Simulation summary

1. BiLuTe3 (No. 160): r2SCAN+rVV10 exfoliation energy (E_exf) 22.0 meV Å⁻²
2. Y2FeGe4 (Amm2): r²SCAN cell volume per atom 19.7 Å³ per atom
3. layered perovskite Nb2O7Sr2 (No. 36): HSE06 net spin moment 0.00 μB/atom
4. PbS2Tl2 (No. 166): HSE06 theoretical band gap E_g 0.47 eV